First-principles data

Q: What does PET-OMat-S (machine-learned potential) give for NbMo4Co (F-43m) (remark: not the ground state)?
A: The heat of formation is 0.4 eV atom⁻¹.